Computed values

compound	symmetry	case	functional	ΔE_sub [eV]
alpha-Cs3Sb2Cl9	P321, No. 150	As_Sb, 1 in every 4 substituted	MACE-MPA-0 (machine-learned potential)	0.75